DFT results

Formula; Space group; Case; Method; Remark; Result
zincite (ZnO); -; Ir at the Zn position; r2SCAN; this charge state isn't settled; Bader charge of the Ir atom (defect charge +1) 1.29 e
MgZnO2; Pmc21; Ir on Mg's site, an ordered alloy; r2SCAN; this charge state isn't settled; Bader charge of the Ir atom (defect charge -1) 0.33 e
Si2CN4; Aea2; Ir at the C position; r2SCAN; -; "Bader charge of the Ir atom (defect charge +2) 1.39 e; Bader charge of the Ir atom (defect charge +1) 1.28 e; Bader charge of the Ir atom (defect charge 0) 1.23 e; Bader charge of the Ir atom (defect charge -1) 0.47 e; Bader charge of the Ir atom (defect charge -2) 0.90 e; Bader charge of the Ir atom (defect charge -4) 0.84 e"